{"compound": "aqueous oxidation of the Si-Si bond of SiH-Si at a corner of a ten-atom cage cut from silicon and capped with H, as on a (111) face (a cluster model of silicon) by H2O2", "system": "oxidation by a one-step mechanism, 1 mol dm⁻³ etchant, 3 explicit water molecules added", "method": "ωB97M-V/SMD//B3LYP-D4", "remark": "this method missed its lab check", "electronic energy of the reactant complex relative to the isolated reactants [kJ mol⁻¹]": -23.7, "electronic energy of the transition state relative to the separated reactants (2 Si-O bonds form, Si-Si breaks and O-O breaks) [kJ/mol]": 65.8, "ΔE_elec of the product complex vs. separated reactants [kJ mol⁻¹]": -496.0}